Computed values

formula & space group & case & functional & electron affinity [eV] \\
\hline
AsGa$_{3}$InN$_{3}$ & Cm & (010) facet, thickness t = 3.5 Å & r2SCAN+D4 & 3.29 \\